Simulation summary

Task: estimate the transition-state theory on rev-vdW-DF2//r²SCAN+rVV10 (no better than guessing on published processes) result for the initial uptake of RuO4 after the inhibitor benzenethiol (100 Pa; a full layer wherever it stays) on bare Cu(111) vs. methylated a-SiO2 as a SiOCH model (2.8 nm⁻² Si-CH3, 1.4 nm⁻² OH) (precursor supplied at 10 Pa) (remark: this method missed its lab check on sticking probabilities; first steps on ideal surfaces, not a film's selectivity; one patch of a glass that a learned potential made; the slab may have a lower form; this approach missed its lab check on selectivity; uptake on SiOCH may be too low).
Answer: lg of the substrate-to-substrate uptake rate ratio, Cu(111) divided by SiOCH, T = 150 °C 8.1 and lg of the substrate-to-substrate uptake rate ratio, Cu(111) divided by SiOCH, T = 250 °C 6.5